Calculated properties

half-Heusler ZrNiSn in F-43m, temperature: 900 by r2SCAN+rVV10 -> phonon thermal conductivity along the c axis at 900 K from r2SCAN Boltzmann transport calculations 5.99 W m-1 K-1